Simulation summary

| Compound | Symmetry | Case | Theory | Remark | γ_surf [J/m^2] | measured |
|---|---|---|---|---|---|---|
| rhombohedral NiTiSi4 (11-20) surface | #166 | 9.1-Å-thick slab | PBEsol | - | 1.64 | - |
| orthorhombic AlGa2P3 (100) surface | #44 | 5.8-Å-thick slab | PBEsol | - | 0.98 | - |
| trigonal NiPt2 (0001) surface | #164 | 19.4-Å-thick slab | EAM (force field) | - | 2.46 | - |
| TaC | F-43m | (110) surface, 5.1 Å film | r2SCAN+SOC | doubtful: it includes the strain energy of another functional's geometry | 2.34 | TaC (phase not stated): mean surface energy = 1.29 J/m² (1373 K) |
| monoclinic GaAlAs2 (010) surface | #8 | 4.0-Å-thick slab | rSCAN | doubtful: it includes the strain energy of another functional's geometry | 0.60 | - |
| monoclinic ZnHgMg2Se4 (010) surface | #8 | 8.4-Å-thick slab | PBEsol | - | 0.33 | - |
| chalcopyrite zinc silicon phosphide (110) surface | #122 | 9.6-Å-thick slab | SevenNet-0 (machine-learned potential) | - | 0.64 | - |
| trigonal ZnCdMgTe3 (11-20) surface | #156 | 4.5-Å-thick slab | MACE-MPA-0 (machine-learned potential) | - | 0.18 | - |
| antifluorite sodium telluride (311) surface | - | 8.7-Å-thick slab | PBEsol | - | 0.47 | - |
| hexagonal TlMo3Te3 (0001) surface | #176 | 4.6-Å-thick slab | PET-OMat-S (machine-learned potential) | - | 0.72 | - |
| O3-type sodium chromium disulfide (11-20) surface | - | 8.8-Å-thick slab | LDA | doubtful: it includes the strain energy of another functional's geometry | 1.03 | - |
| hcp magnesium (0001) surface | - | 12.8-Å-thick slab | rSCAN | doubtful: it includes the strain energy of another functional's geometry | 0.54 | Mg (P63/mmc): mean surface energy = 0.79 J/m² |
| orthorhombic NiPdGe2 (100) surface | #31 | 14.3-Å-thick slab | PET-OMat-S (machine-learned potential) | - | 1.10 | - |
| GeSi2C2Sn | P3m1 | (11-20) surface, 3.5 Å film | PBE | doubtful: it includes the strain energy of another functional's geometry | 0.72 | - |
| orthorhombic PtCoGeSi (100) surface | #31 | 7.0-Å-thick slab | PBEsol | - | 1.98 | - |
| cubic lead fluoride (111) surface | #225 | 17.0-Å-thick slab | LDA | - | 0.33 | - |
| tetragonal Zn2CdS3 (100) surface | #119 | 7.9-Å-thick slab | LDA | - | 0.67 | - |
| L21 InCu2Lu (110) surface | - | 7.0-Å-thick slab | PBE | - | 1.21 | - |
| orthorhombic nickel monophosphide (010) surface | #61 | 6.9-Å-thick slab | PBEsol | - | 1.06 | - |
| B2 FeRh | Pm-3m | (110) surface, 10.5 Å film | SevenNet-0 (machine-learned potential) | - | 1.48 | - |
| cubic platinum (110) surface | #225 | 4.2-Å-thick slab | PBE | doubtful: it includes the strain energy of another functional's geometry | 1.94 | Pt (Fm-3m): mean surface energy = 2.28 J/m² (polycrystal) |
| monoclinic ScB2N3 (110) surface | #12 | 7.6-Å-thick slab | PBE | - | 1.20 | - |
| rutile germanium dioxide (100) surface | #136 | 13.3-Å-thick slab | MACE-MPA-0 (machine-learned potential) | - | 0.90 | - |
| orthorhombic NiTiSi (100) surface | - | 6.2-Å-thick slab | PBE | - | 2.61 | - |
| orthorhombic magnesium orthostannate (010) surface | #55 | 14.7-Å-thick slab | LAK | doubtful: it includes the strain energy of another functional's geometry | 1.18 | - |
| β-germanium nitride (0001) surface | #176 | 7.7-Å-thick slab | PBEsol | - | 2.16 | - |
| monoclinic GaIn2AsP2 (010) surface | #9 | 12.3-Å-thick slab | r2SCAN+D3(BJ) | - | 0.83 | - |
| β-nickel(II) sulfide (11-20) surface | - | 4.7-Å-thick slab | PBEsol | - | 0.88 | - |
| cubic lithium oxide (110) surface | #225 | 8.2-Å-thick slab | SevenNet-l3i5 (machine-learned potential) | - | 0.91 | - |
| orthorhombic ZnHgCu2 (110) surface | #47 | 4.3-Å-thick slab | PW91 | doubtful: it includes the strain energy of another functional's geometry | 0.79 | - |
| orthorhombic tantalum disilicide (001) surface | #70 | 10.8-Å-thick slab | PET-OMAD-S (machine-learned potential) | - | 2.21 | - |
| tetragonal Al3NAs2 (100) surface | #119 | 5.6-Å-thick slab | PBE | - | 0.76 | - |